Computed values

| formula | system | method | remark | result |
|---|---|---|---|---|
| initially bare amorphous InGaZnO4, then modified (O replaced by 2 Cl: 0.9 per nm²) | recoil ejection of ZnCl from the surface, kick along the outward normal to the group ZnCl as a whole with ligands that it shared with its neighbours, which has 2 Zn-O, 1 Zn-Cl and 1 Cl-Zn bonds to the surface and whose Zn lies 1.37 Å below the highest atom, 1.16 nm² cell at 0 K | PBEsol on r²SCAN geometries | not checked against measurements; a learned potential made the glass | frozen-atom removal energy (to take neutral ZnCl far away with every atom frozen) 6.46 eV |
| amorphous HfO₂ (6.7 OH per nm²) after substitution of Br for OH at 3.3 per nm² | recoil ejection of Br from the surface, Br knocked outward at 0° to the surface normal, starting 2.00 Å below the highest atom, 2 Br-Hf bonds to the substrate, 1.19 nm² supercell at 0 K | RPBE on r²SCAN geometries | not checked against measurements; a learned potential made the glass | frozen-atom removal energy (to take neutral Br far away with every atom frozen) 4.65 eV |
| initially bare W(110), then modified (added F: 7.1 per nm²) | recoil ejection of WF from the surface, kick along the outward normal to the group WF as a whole with ligands that it shared with its neighbours, which has 10 W-W, 1 W-F and 1 F-W bonds to the surface and whose W lies 1.55 Å below the highest atom, 0.85 nm² cell at 0 K | PBEsol on r²SCAN geometries | the same calculation in r2SCAN missed its lab check on differences between elements' cohesive energies | frozen-atom removal energy (to take neutral WF far away with every atom frozen) 10.97 eV |
| pristine Si(100) in the p(2×2) buckled-dimer reconstruction after an uptake of 6.8 HBr nm⁻² | recoil ejection of SiBr3(SiH) from the surface, SiBr₃(SiH) with 2 Si-Si bonds to the surface given a translational kick straight out along the normal, its Si starting 3.10 Å under the highest atom, in a 1.18 nm² cell at 0 K | PBEsol on r²SCAN geometries | the same calculation in r2SCAN missed its lab check on differences between elements' cohesive energies | frozen-atom removal energy (to take neutral SiBr3(SiH) far away with every atom frozen) 4.33 eV |
| rearranged amorphous SiO₂ with free OH, then modified by adding 0.7 HCl per nm² | recoil ejection of Cl from the surface, Cl atom 0.33 Å below the topmost atom, with 1 Cl-Si bond to the surface, recoil along the outward surface normal, 1.45 nm² cell, 0 K | PBEsol on r²SCAN geometries | not checked against measurements; a learned potential made the glass | frozen-atom removal energy (to take neutral Cl far away with every atom frozen) 5.28 eV |
| initially clean Cu(111) with 4.6 F atoms added per nm² | recoil ejection of Cu from the surface, kick along the outward normal to Cu, 9 Cu-Cu and 1 Cu-F bonds to the surface, 1.45 Å below the highest atom, 0.66 nm² cell at 0 K | r²SCAN+rVV10 on r²SCAN geometries | the same calculation in r2SCAN missed its lab check on differences between elements' cohesive energies | frozen-atom removal energy (to take neutral Cu far away with every atom frozen) 4.85 eV |
| fluorinated α-Al₂O₃(11̄02) with 8.2 terminal F and 8.2 bridging F per nm² | recoil ejection of O from the surface, O knocked outward at 0° to the surface normal, starting 2.41 Å below the highest atom, 4 O-Al bonds to the substrate, 1.22 nm² supercell at 0 K | r²SCAN+rVV10 on r²SCAN geometries | not checked against measurements | frozen-atom removal energy (to take neutral O far away with every atom frozen) 10.58 eV |
| Cl-dosed single-layer MoS₂, 2.9 Cl per nm² | recoil ejection of MoCl3 from the surface, MoCl₃ recoiling as a unit along the outward normal, bound to the surface by 2 Mo–S bonds, its Mo initially 2.06 Å below the uppermost atom, 1.40 nm² supercell at 0 K | RPBE on r²SCAN geometries | not checked against measurements | frozen-atom removal energy (to take neutral MoCl3 far away with every atom frozen) 2.86 eV |
| bare Nb(100) | recoil ejection of Nb from the surface, kick along the outward normal to the Nb atom, which has 9 Nb-Nb bonds to the surface and is outermost, 0.87 nm² cell at 0 K | RPBE on r²SCAN geometries | the same calculation in r2SCAN missed its lab check on differences between elements' cohesive energies | frozen-atom removal energy (to take neutral Nb far away with every atom frozen) 6.83 eV |
| initially bare Mo(100), then modified (added F: 5.1 per nm²) | recoil ejection of MoF from the surface, kick along the outward normal to the group MoF as a whole with ligands that it shared with its neighbours, which has 9 Mo-Mo and 1 F-Mo bonds to the surface and whose Mo lies 1.48 Å below the highest atom, 0.79 nm² cell at 0 K | r2SCAN meta-GGA | this method missed its lab check on differences between elements' cohesive energies; r2SCAN probably overstates the slab's magnetism | frozen-atom removal energy (to take neutral MoF far away with every atom frozen) 7.10 eV |
| Ge(100)(2×1) with every dimer capped by SH on one atom and H on the other, the SH groups all on the same side of the row | recoil ejection of H from the surface, outermost H atom with 1 H-S bond to the surface, recoil along the outward surface normal, 1.28 nm² cell, 0 K | RPBE on r²SCAN geometries | the same calculation in r2SCAN missed its lab check on differences between elements' cohesive energies | frozen-atom removal energy (to take neutral H far away with every atom frozen) 3.48 eV |
| freestanding monolayer h-BN | recoil ejection of N from the surface, nitrogen at the very top of the slab, attached through 3 N–B bonds, recoiling perpendicularly outward, 0 K, 4.06 nm² cell | r²SCAN+rVV10 on r²SCAN geometries | not checked against measurements | frozen-atom removal energy (to take neutral N far away with every atom frozen) 13.24 eV |
| initially clean Al(110) with 2.2 Cl atoms added per nm² | recoil ejection of Cl from the surface, outermost Cl atom with 1 Cl-Al bond to the surface, recoil along the outward surface normal, 0.90 nm² cell, 0 K | RPBE on r²SCAN geometries | the same calculation in r2SCAN missed its lab check on differences between elements' cohesive energies | frozen-atom removal energy (to take neutral Cl far away with every atom frozen) 3.50 eV |
| Ru(0001), with a quarter layer of O in hcp hollows (2×2) | recoil ejection of O from the surface, kick 50° from the outward normal at a random open azimuth to the outermost O, which has 3 O-Ru bonds to the surface, 1.01 nm² cell at 0 K | r²SCAN+rVV10 on r²SCAN geometries | the same calculation in r2SCAN missed its lab check on differences between elements' cohesive energies | frozen-atom removal energy (to take neutral O far away with every atom frozen) 6.09 eV |
| restructured bare β-Si₃N₄(0001) surface | recoil ejection of Si from the surface, Si knocked outward at 0° to the surface normal, starting 0.66 Å below the highest atom, 3 Si-N bonds to the substrate, 1.50 nm² supercell at 0 K | r²SCAN+rVV10 on r²SCAN geometries | not checked against measurements | frozen-atom removal energy (to take neutral Si far away with every atom frozen) 13.30 eV |
| monoclinic ZrO₂ (1̄11) slab, initially bare and then modified by exchanging O for 2 Br (5.3 per nm²) | recoil ejection of ZrBr2 from the surface, outward normal recoil direction for the entire ZrBr₂ unit, held by 2 Zr-O and 2 Zr-Br bonds to the surface, Zr 1.93 Å below the uppermost atom, 1.33 nm² slab at 0 K | r²SCAN+rVV10 on r²SCAN geometries | not checked against measurements | frozen-atom removal energy (to take neutral ZrBr2 far away with every atom frozen) 11.38 eV |
| Si₀.₅Ge₀.₅(100) (2×1), H-capped on every dimer atom, with 13.1 nm⁻² of extra O added | recoil ejection of SiO2(OH)2 from the surface, kick along the outward normal to the group SiO2(OH)2 as a whole with ligands that it shared with its neighbours, which has 1 O-Ge and 1 O-Si bonds to the surface and whose Si lies 1.80 Å below the highest atom, 1.22 nm² cell at 0 K | r2SCAN meta-GGA | not checked against measurements | frozen-atom removal energy (to take neutral SiO2(OH)2 far away with every atom frozen) 10.28 eV |
| bare rutile GeO₂ (110) slab | recoil ejection of Ge from the surface, Ge knocked outward at 0° to the surface normal, starting 1.09 Å below the highest atom, 6 Ge-O bonds to the substrate, 1.07 nm² supercell at 0 K | PBEsol on r²SCAN geometries | not checked against measurements | frozen-atom removal energy (to take neutral Ge far away with every atom frozen) 15.88 eV |
| rearranged form of fluorinated β-Ga2O3(010), with terminal F and bridging F | recoil ejection of O from the surface, O recoil at polar 50° from the outward normal, random open azimuth, O 1.75 Å below the topmost atom with 3 bonds to surface Ga atoms, 1.37 nm² slab cell, 0 K | RPBE on r²SCAN geometries | not checked against measurements | frozen-atom removal energy (to take neutral O far away with every atom frozen) 7.02 eV |
| bare wz-ZnO(101̄0) | recoil ejection of O from the surface, O knocked outward at 0° to the surface normal, starting 0.99 Å below the highest atom, 4 O-Zn bonds to the substrate, 1.34 nm² supercell at 0 K | HSE06 on r²SCAN geometries | not checked against measurements | frozen-atom removal energy (to take neutral O far away with every atom frozen) 6.58 eV |
| bare (110)-oriented GaAs surface | recoil ejection of As from the surface, kick 50° from the outward normal at a random open azimuth to the outermost As, which has 3 As-Ga bonds to the surface, 1.35 nm² cell at 0 K | r²SCAN+rVV10 on r²SCAN geometries | not checked against measurements | frozen-atom removal energy (to take neutral As far away with every atom frozen) 5.92 eV |